Calculated properties

With r²SCAN, we obtain for interstitial P in monoclinic HfO2 (P21/c) (charge +3) a d(P–O) for the 4th nearest O atom of 2.51 Å and a k$_{stretch}$(P–O) for the 4th nearest O of -0.7 eV/Å².